First-principles data

Compound  Symmetry  System  Functional  Remark  Result
Cu$_{16}$Cd$_8$Sn$_7$MoTe$_{24}$Se$_7$Br  Cm  -  r²SCAN+rVV10  the magnetic order is undecided  maximum on-site magnetic moment 2.13 Bohr magnetons; magnetization 0.02 T; energy by which FM order is favored over the best competing order 0.0 meV per magnetic atom
TiTa3Ni12  Fmm2  -  r²SCAN, from the Fermi surface  -  average plasma frequency 3.38 eV
Li$_2$Y(BH$_4$)S$_2$  P3  -  r²SCAN0  -  ΔE$_f$ -1.09 eV atom⁻¹
NbI$_2$  I$\bar{4}$m2  -  optB86b-vdW  -  ΔE$_f$ -0.38 eV atom⁻¹
Ag$_2$CrGe$_8$Te$_{11}$  P1  (20$\bar{1}$) face  r2SCAN  -  specific surface energy 0.25 J/m^2
RuTeSe  P2$_1$3  (110) face  r²SCAN+rVV10  -  specific surface energy 1.44 J/m^2
LaCuSb2  P4/nmm  -  r2SCAN  -  ρ$_{calc}$ 7.01 g/cm3; energy relative to competing phases 144 meV per atom; cohesion energy 3.92 eV atom⁻¹; N(E$_F$) 0.38 per eV per atom
Ba$_3$HfO$_5$  P4/mmm  (110) face  r2SCAN  -  specific surface energy 0.82 J/m^2